First-principles data

| Crystal | Case | Theory | Remark | Result |
|---|---|---|---|---|
| (111) surface of TiN with a full NH overlayer where the next nitrogen layer would lie | Hf atom (in Cl3Hf; bonded to 3 Cl, and to 3 N of the surface) of the adsorbed product of the step N-H* + HfCl4 → N-HfCl3* + HCl, coverage 1.08 per nm² | RPBE ΔSCF on r2SCAN+rVV10 geometries | its lab check passed, but had no case like this; an idealized termination; its calibration, in a metal, may not carry over; the product may have lower forms; less sure for a transition metal in a compound | binding energy E_b of the hafnium 4f7/2 level with respect to the Fermi energy after calibration to one experimental line 15.95 eV |
| SiO2 (amorphous, low density) | reaction Si-O + HF → Si-F + H-O of one molecule with one Si-O bond, at one 1.62 Å bond picked for a low transition state, with the attacked Si bonded to 4 O, and the leaving O to 2 Si at an angle of 129° to the bond | rev-vdW-DF2 on r2SCAN+rVV10 geometries | not checked against measurements; the glass is a bond-switching model | pre-reaction complex (PRC) formation energy from the free gas molecule and the empty glass host -0.35 eV |